* initially clean W(110) after adsorption of 3.5 S atoms per nm², lateral cell area of 0.85 nm²: RPBE//r2SCAN+rVV10 (remark: r2SCAN+rVV10 missed its lab check on level shifts) WF 4.61 eV, ΔWF vs. unmodified surface -0.04 eV